With DFT-HSE06, we obtain for the (100) surface plane of Ag$_2$La$_2$O$_5$ (C2/m) (18.4 Å thick) (remark: doubtful: it includes the strain energy of another functional's geometry) a surface formation energy of 0.62 J m⁻². Calculations on the (010) surface plane of Mo$_2$NbTa (Cmm2) (6.9 Å thick) with DFT-PBEsol yield a surface formation energy of 2.88 J m⁻². Calculations on the (101) surface plane of IrRu$_2$Si$_3$ (P4/mmm) (8.4 Å thick) with PET-OMat-S (machine-learned potential) yield a surface formation energy of 1.70 J m⁻². With DFT-HSE06, we obtain for the (110) surface plane of Si$_6$TaVW (Fmm2) (7.9 Å thick) (remark: doubtful: it includes the strain energy of another functional's geometry) a surface formation energy of 2.55 J m⁻². With DFT-r2SCAN, we obtain for the (110) surface plane of Ag$_3$Ti$_4$ (I4/mmm) (8.1 Å thick) a surface formation energy of 1.88 J m⁻². Calculations on the (001) surface plane of IrK$_2$O$_4$ (C2/m) (5.8 Å thick) with BEEF-vdW (remark: doubtful: it includes the strain energy of another functional's geometry) yield a surface formation energy of 0.45 J m⁻². With DFT-HSE06, we obtain for the (100) surface plane of O$_3$SrTc (C2/m) (18.2 Å thick) a surface formation energy of 0.44 J m⁻². With DFT-HSE06, we obtain for the (100) surface plane of BiTi$_2$ (I4/mmm) (4.1 Å thick) (remark: doubtful: it includes the strain energy of another functional's geometry) a surface formation energy of 1.35 J m⁻². With DFT-PBEsol, we obtain for the (110) surface plane of PtS$_2$SnTe$_2$ (Imm2) (10.8 Å thick) a surface formation energy of 0.46 J m⁻². With DFT-HSE06, we obtain for the (010) surface plane of BeGeN$_2$ (Pna2$_1$) (8.9 Å thick) a surface formation energy of 2.10 J m⁻². Calculations on the (100) surface plane of Cd$_5$S$_4$Se (I$\bar{4}$) (4.6 Å thick) with PET-MAD-S 1.6 (machine-learned potential) yield a surface formation energy of 0.64 J m⁻². With DFT-PBEsol, we obtain for the (100) surface of Y8Ti (I4/mmm) (10.4 Å film) a surface formation energy of 1.17 J m⁻². Calculations on the (101) surface plane of Ag$_4$Sn (I4/m) (10.6 Å thick) with rev-vdW-DF2 (remark: doubtful: it includes the strain energy of another functional's geometry) yield a surface formation energy of 0.99 J m⁻². Calculations on the (100) surface of CoTi2Ge2 (P4/mbm) (9.1 Å film) with DFT (LDA) (remark: doubtful: it includes the strain energy of another functional's geometry) yield a surface formation energy of 2.19 J m⁻². With DFT (LDA), we obtain for the (001) surface plane of Al$_2$CTa$_3$ (P4$_1$32) (7.0 Å thick) (remark: doubtful: it includes the strain energy of another functional's geometry) a surface formation energy of 3.32 J m⁻². Calculations on the (11-20) surface of Pb2CdSnTe4 (R3m) (11.2 Å film) with vdW-DF-cx (remark: doubtful: it includes the strain energy of another functional's geometry) yield a surface formation energy of 0.50 J m⁻². Calculations on the (110) surface plane of As$_3$Pd$_2$Sr$_3$ (Cmcm) (8.1 Å thick) with rev-vdW-DF2 (remark: doubtful: it includes the strain energy of another functional's geometry) yield a surface formation energy of 1.06 J m⁻². Calculations on the (10$\bar{1}$0) surface plane of GaMg$_2$ (R32) (9.2 Å thick) with DFT-HSE06 (remark: doubtful: it includes the strain energy of another functional's geometry) yield a surface formation energy of 0.70 J m⁻². With DFT-r2SCAN, we obtain for the (100) surface plane of BaO$_3$Sn$_2$ (Imma) (9.2 Å thick) a surface formation energy of 0.74 J m⁻². Calculations on the (001) surface of WNiSi (Pnma) (3.5 Å film) with BEEF-vdW (remark: doubtful: it includes the strain energy of another functional's geometry) yield a surface formation energy of 2.44 J m⁻². With r²SCAN+rVV10, we obtain for the (001) surface of TaIr (I41/amd) (10.4 Å film) a surface formation energy of 3.26 J m⁻². Calculations on the (100) surface plane of BaGaPt (P4/nmm) (11.6 Å thick) with rev-vdW-DF2 (remark: doubtful: it includes the strain energy of another functional's geometry) yield a surface formation energy of 0.74 J m⁻². Calculations on the (010) surface plane of IrPZr$_2$ (P2$_1$/m) (7.6 Å thick) with DFT-r2SCAN yield a surface formation energy of 1.92 J m⁻². With DFT-HSE06, we obtain for the (110) surface of MnP-type WP (Pnma) (5.6 Å film) (remark: doubtful: it includes the strain energy of another functional's geometry) a surface formation energy of 2.50 J m⁻².